Computed values

(NO)_S defect in isolated 1L 1T-HfS2 was studied in r2SCAN+rVV10, where its most stable charge with Fermi level in mid gap equals -1 e.
An O dopant on a F site (OF) in fluorite calcium fluoride (total spin moment of 1 μB in the 0 charge state and 0 μB in the -1 charge state) was studied in DD-r2SCAN (remark: from an extrapolated curve; such barriers missed their lab check, and real ones can be far lower), where its Marcus capture barrier (electron capture at charge 0) equals 1.81 eV.